DFT results

When orthorhombic ordered Sr0.5Ca0.5ZrO3 in Cmmm is calculated with r²SCAN+D3(BJ)-ATM, the harmonic mean of the directional hole effective masses is 1.279 m_e.
When GeSi4 in R3m is calculated with mBJ, the harmonic mean of the directional hole effective masses is 0.237 m_e.